| crystal | system | method | remark | result |
|---|---|---|---|---|
| GaN | F–F defect pair (F_i–F_i), Cs geometry, charge q = -1 | RPBE at r2SCAN's lattice | - | shortest F–Ga bond length at the defect 1.951 Å; 2nd shortest F–Ga bond length at the defect 1.963 Å |
| fluorinated β-Ga2O3(010) surface carrying 2.9 terminal plus 8.7 bridging F per nm² | surface F atom (bonded to Ga, and to Hf of the adsorbate; 0.3 Å below the adsorbate-free surface's top heavy atom; one of 3 alike) beside reacted HfCl4 (split into Cl3Hf (on F and Ga) and Cl (on Ga)), at a coverage of 0.73/nm² | r2SCAN+rVV10 | the surface is metastable, as it has a lower form; other products may be lower | F–Ga bond length 1.86 Å; F(surface)-Hf(adsorbate) bond distance 2.15 Å |